Calculated properties

Formula; Symmetry; System; Theory; c [Å]; Density [g/cm3]; Average nearest-neighbour interatomic distance [Å]; Shortest Cd–neighbor distance in the first coordination shell [Å]; First-shell Cd bond distance (max.) [Å]; Strain perpendicular to the (10-10) plane [%]
Cd2ZnSeTe2; #156; -0.8% biaxial strain in the (10-10) plane; DFT (PBEsol); 21.46; 5.792; 2.637; 2.621; 2.798; 0.817